DFT results

| crystal | space group | method | remark | result |
|---|---|---|---|---|
| zirconium manganese silicide (ZrMn₂Si₂) | I4/mmm, #139 | r²SCAN | - | magnetic moment per atom 0.89 μ_B/atom |
| C₁₃H₁₇NO₃ | P1̄, #2 | r²SCAN+rVV10 | - | average volume per atom 8.4 Å3/atom |
| YMg2Rh | Cmcm | r²SCAN | - | reflectivity at 450 nm 51 %; reflectivity at 550 nm 56 %; reflectivity at 633 nm 54 %; reflectivity at 650 nm 54 % |
| BrCl₅Cs₂Pb₂ | Amm2, #38 | r²SCAN+rVV10 shifted to the HSE06 gap | - | n_a(589 nm) 2.04; refractive index along the b axis at 589 nm 2.06; c-axis refractive index at 589 nm 1.98 |
| Nb3Pd2 | I4/mmm | r²SCAN | - | average QTAIM atomic volume of Nb 15.7 Å3; average QTAIM atomic volume of Pd 17.8 Å3 |
| gold rhodium telluride (AuRhTe₂) | R3̄m, #166 | r²SCAN+rVV10 | - | ε_1 at 633 nm 13; absorptive part ε_2 of the complex permittivity for 633 nm light 14 |
| Ba2ScGaS5 | Cmc21 | r²SCAN + SOC | - | spin splitting of the valence band 0.00 meV; conduction-band spin splitting 0.00 meV |
| CoBr₂·6H₂O | C2/m, #12 | r²SCAN+U+rVV10 | - | per-atom electron population of the occupied Co(3d) states 7.2; occupied Co 3d band centre relative to the VBM -2.30 eV; per-atom electron population of the occupied O(2p) states 5.0; occupied O 2p band centre relative to the VBM -4.77 eV; per-atom electron population of the occupied H(1s) states 0.4; occupied H 1s band centre relative to the VBM -7.50 eV |
| manganese cobalt iridium silicide (Mn₄CoIrSi₂) | P4̄m2, #115 | r²SCAN | - | computed electronic band gap 0.00 eV |
| platinum arsenide (Pt₈As) | I4/mmm, #139 | r²SCAN | - | unscreened plasma energy of the conduction electrons 5.06 eV; smallest principal value of unscreened ħω_p 4.87 eV; plasmonic figure of merit −ε′/ε″ at 633 nm 0.55; α_s (opaque sample) 27 %; daylight transmission at 10 nm thickness 12 %; hyperbolic bandwidth 0.00 eV |
| BaSrNiCu intermetallic | R3m, #160 | r²SCAN+rVV10 | - | mean atoms-in-molecules (AIM) charge on Ba 0.85 e; mean atoms-in-molecules (AIM) charge on Sr 0.82 e; mean atoms-in-molecules (AIM) charge on Ni -0.90 e; mean atoms-in-molecules (AIM) charge on Cu -0.77 e |
| Zr₅Bi₂ intermetallic | C2/c, #15 | r²SCAN | - | ħω_p 1.54 eV; rms Fermi velocity ⟨v_F²⟩^(1/2) 1.60 ×10⁵ m/s; ρλ 36.5 ×10⁻¹⁶ Ω m²; ω_p,min 1.46 eV; max. plasma freq. 1.65 eV; product of bulk resistivity and mean free path (ρ_0λ) along the optimal axis 31.8 ×10⁻¹⁶ Ω m² |
| C₄H₅N₃O₅ | Cmc2₁, #36 | r²SCAN+rVV10 | - | hole eff. mass (c direction) 1.9 m0; effective mass of holes in the b direction 4.6 m0 |
| sodium palladium oxide (Na₂Pd₃O₄) | Immm, #71 | r²SCAN | - | hole eff. mass (a direction) 0.31 m0; effective mass of holes in the b direction 2.9 m0; hole eff. mass (c direction) 22 m0 |
| TaPd₉Al₂ intermetallic | P4/mmm, #123 | r²SCAN | - | abs(C_Q) for Al 0.312 MHz; highest zero-field quadrupole resonance frequency of the Al nuclei 0.094 MHz |
| C13H19ClO3 | P21 | r²SCAN+rVV10 | - | m*_DOS (electrons) 14 m0; CB effective density of states at 300 K 1.3e+21 per cm³; energy separation to the next conduction band 0.00 eV; hole effective mass 13 m0; effective hole mass for density of states calculations 14 m0; N_v at 300 K 1.3e+21 per cm³ |
| Y2Hf2O5S2 | I4/mmm | r²SCAN | - | V_zz(S) -0.68 ×10²¹ V/m²; electric field gradient asymmetry η at the sulfur nucleus 0.00; abs(C_Q) for S 1.14 MHz; highest zero-field quadrupole resonance frequency of the S nuclei 0.569 MHz |
| Rb3K2AuSb2 | R-3m | r²SCAN+rVV10 | - | average volume per atom 37.7 Å3/atom |
| B₈BaCu₈O₂₄Sr₃ | P222, #16 | r²SCAN+U | - | per-atom electron population of the occupied Ba(5p) states 5.9; occupied Ba 5p band centre relative to the VBM -10.92 eV; per-atom electron population of the occupied Cu(3d) states 9.2; occupied Cu 3d band centre relative to the VBM -3.58 eV; per-atom electron population of the occupied B(2p) states 1.0; occupied B 2p band centre relative to the VBM -4.94 eV |
| HfZrMoZn intermetallic | P4mm, #99 | r²SCAN | - | V_zz(Hf) 9.09 ×10²¹ V/m²; electric field gradient asymmetry η at the hafnium nucleus 0.00; abs(C_Q) for Hf 741 MHz; highest zero-field quadrupole resonance frequency of the Hf nuclei 159 MHz; V_zz(Zr) 3.05 ×10²¹ V/m²; electric field gradient asymmetry η at the zirconium nucleus 0.00 |
| Ho₂O₁₃Te₅ | P1̄, #2 | r²SCAN+rVV10 | 4f levels left out | E_hull 6 meV/atom; density 6.55 g/cm3; ΔH_f (incl. SOC) -1.918 eV per atom |
| O₆RaRuTe | P312, #149 | r²SCAN | - | V_zz(Ra) -27.3 ×10²¹ V/m²; electric field gradient asymmetry η at the radium nucleus 0.00; V_zz(Ru) -18.4 ×10²¹ V/m²; electric field gradient asymmetry η at the ruthenium nucleus 0.00; abs(C_Q) for Ru 205 MHz; highest zero-field quadrupole resonance frequency of the Ru nuclei 61.4 MHz |
| BaPdAuBi₂ intermetallic | P2₁/m, #11 | r²SCAN+rVV10 | - | Ba 5d PDOS at E_F (states/eV/Ba atom) 0.34; Pd 4d PDOS at E_F (states/eV/Pd atom) 0.34; Au 5d PDOS at E_F (states/eV/Au atom) 0.090; Bi 6s PDOS at E_F (states/eV/Bi atom) 0.037; Bi 6p PDOS at E_F (states/eV/Bi atom) 0.52 |
| C3H8O6P2Zn | P21/c | r²SCAN+rVV10 | - | effective hole mass for density of states calculations 4.9 m0; N_v at 300 K 2.8e+20 per cm³; splitting of the top two valence bands 0.00 eV |